At the PET-MAD-S 1.6 (machine-learned potential) level, tetragonal ScZn2Ge (P4/mmm, no. 123) shows an average volume per atom of 16 Å3/atom.
According to r2SCAN+D4, cubic Li2O (Fm-3m, no. 225) has a static dielectric constant κ of 7. Experimentally, it has a static permittivity of 8.8 (polycrystal, 298 K).
At the TASK level, tetragonal ordered GaP0.5Sb0.5 (I-42d, no. 122) (lattice fixed to that of In2PSb) shows a theoretical Eg of 0.0 eV.
According to TASK, tetragonal YLuV2O8 (I-4, no. 82) has a directionally averaged hole effective mass (harmonic mean) of 2.328 m_0.
According to r2SCAN meta-GGA, orthorhombic MnMo2Al3 (Cmmm, no. 65) (remark: not the ground state) has a crystal density of 6.173 g/cc, an average nearest-neighbor distance of 2.683 angstrom, an a-axis lattice constant of 3.443 angstrom, a unit-cell edge length b of 12.45 angstrom, a cell parameter along the c axis of 4.115 angstrom and a ⟨d⟩ from the Mo site to its 12 NNs of 2.768 angstrom.
According to r2SCAN+D3(BJ), tetragonal Zr2PdIn (P4/mmm, no. 123) has a mean density of states in a window of roughly ±0.2 eV centred on EF of 0.743 states/eV per atom, a Fermi-surface average of vF of 3.959 10⁵ m/s, a ħω_p (directional average) of 4.560 eV, a Drude plasma frequency for light polarized in the basal plane of 4.530 eV, a free-carrier plasma energy in the c direction of 4.618 eV and a mean ρ0 × λ over crystal directions of 12.14 10⁻¹⁶ Ω m².
According to LAK, hexagonal TaZnNi (P6_3/mmc, no. 194) has an average volume per atom of 14 Å3/atom.
According to PET-MAD-S 1.6 (machine-learned potential), trigonal TiSiC2 (P3m1, no. 156) (under uniaxial strain of -3% in the [0001] direction) has an average volume per atom of 12 Å3/atom.